Simulation summary

r²SCAN+rVV10 gives tetragonal Rb4Bi4O11F (P4/mmm) a plasma energy along the a direction of 3.14 eV, a plasma frequency ω_p along b of 3.14 eV, a ħω_p,c of 1.38 eV and a largest principal value of the plasma frequency tensor of 3.14 eV. r²SCAN+rVV10 predicts that orthorhombic CdAsP (I212121) has a theoretical density of 5.17 g/cc, an E_hull (compound itself excluded from the hull) of 24 meV/atom and a cohesion energy of 2.78 eV per atom. DFT-r2SCAN gives hexagonal Si8C8H3 (P63) a theoretical density of 2.72 g/cc, an E_hull (compound itself excluded from the hull) of 30 meV/atom and a cohesion energy of 5.79 eV per atom. Boltzmann equation in the hybrid HSE06 predicts that triclinic GaCrVO4Cl (P-1) has a relative coherence contribution to the lattice thermal conductivity at room temperature (BTE, HSE06) of 1.19 % and a mode-averaged phonon linewidth normalized by frequency at room temperature with the HSE06 hybrid functional of 0.8 %. DFT-r2SCAN gives tetragonal TiPt5Hg2 (P4/mmm) a modulus of elasticity in shear of 58 GPa and a Young's modulus of 159 GPa. DFT-r2SCAN predicts that the (102) surface plane of orthorhombic Ti3Mo (Immm) has an E_surf of 2.20 J/m^2. DFT-r2SCAN predicts that orthorhombic Mg3B5C (Amm2) (spin-orbit: if heavy) has a phonon-limited resistivity at room temperature along the most conductive direction (r2SCAN, with any spin-orbit correction) of 4.45 μΩ·cm, a resistivity anisotropy ρ_max/ρ_min (r2SCAN, with any spin-orbit correction) of 1.37, a phonon contribution to the resistivity at 77 K from Ziman's formula with the r2SCAN functional and any spin-orbit coupling (SOC) correction of 0.09 μΩ·cm, a r2SCAN phonon-limited temperature coefficient of resistivity α at room temperature with any correction for spin-orbit coupling of 0.660 % per K, an electron Drude lifetime τ_D at room temperature from r2SCAN, with spin–orbit correction if any of 27.7 fs and an unscreened plasma frequency (r2SCAN, spin-orbit corrected where applicable) of 5.87 eV. Slack's formula on r²SCAN's elastic constants predicts that tetragonal TiPdPb (P-4m2) has a κ_L (Slack, 300 K) of 0.6 W/mK. HSE06, on the structure from r²SCAN, of the electrons alone, at long wavelengths gives orthorhombic LaInO3 an optical birefringence from the HSE06 hybrid functional of 0.032 and an index of refraction calculated with HSE06 of 2.054. DFT-r2SCAN gives tetragonal HgGe5Si2As2 (I-4m2) a total magnetic moment per atom of 0.00 μB/atom. DFT-r2SCAN predicts that tetragonal KGaTe2 (I4/mcm) (carriers: holes, per-atom: 0.1) has a r2SCAN superconducting transition temperature at a doping of 0.1 holes per atom of 0.2 K, a superconducting critical temperature T_c at a hole doping of 0.1 per atom (anisotropic theory, r2SCAN) of 0.2 K, a r2SCAN electron-phonon coupling constant λ at a doping of 0.1 holes per atom of 0.36 and an ω_log (r2SCAN, 0.1 holes/atom) of 7.7 meV. r²SCAN's bands fitted to HSE06's (with spin-orbit coupling) gives orthorhombic TlBiS4 (Ibca) (temperature: 900, bands: hse06, doping: 19) a signed HSE06+SOC energy gap of the underlying bands (negative = overlap) of 0.51 eV. perturbation theory (r²SCAN) predicts that rhombohedral TlInSe2 (R3m) (temperature: 300, bands: hse06, carriers: electrons, doping: 19) has an electronic dielectric constant supplied to AMSET of 10.6. r²SCAN+U gives orthorhombic MgMnO3 (Cmcm) a theoretical density of 4.69 g/cc and an E_hull (compound itself excluded from the hull) of 100 meV/atom. r²SCAN+U predicts that triclinic K3MoO4 (P-1) (remark: the magnetic order is undecided) has a largest local moment of 0.46 μ_B, a μ_0M of 0.08 T and an energy of the lowest non-ferromagnetic order relative to the ferromagnetic state of 0.0 meV per magnetic atom. r²SCANh, of the electrons alone, at long wavelengths gives rhombohedral CaHg3Ti4O12 (R3) a birefringence of 0.038 and a n of 2.499.